Simulation summary

According to r2SCAN with HSE06 band edges, Co on Al's site in InAl3P4 (P-43m) (an ordered alloy) (remark: this method missed its lab check on levels) has a ZPL position for electron capture by a center of charge 0 of 1.66 eV, a relaxation energy for electron capture in charge state 0 of 0.29 eV, an average phonon energy for electron capture in charge state 0 of 37 meV, a Huang–Rhys factor S (lower bound, electron capture, q = 0) of 7.8, a classical barrier for nonradiative electron capture in the 0 charge state of 1.65 eV and a PL band width W(300 K) for electron capture by the 0 state of 0.31 eV.